Compound	Theory	new Hf–N bond length in the first product [angstrom]	Hf–N Mayer bond order in the first product (new bond)	Hirshfeld charge of Hf in the first product [e]	H-I distance (new bond, second product) [angstrom]	H–I Mayer bond order in the second product (new bond)
protolytic elimination of HI from Hf(NH2)2I2 + NH3 to form Hf(NH2)3I in the gas phase	ωB97X-D3(BJ)	2.03	1.16	0.70	1.61	0.99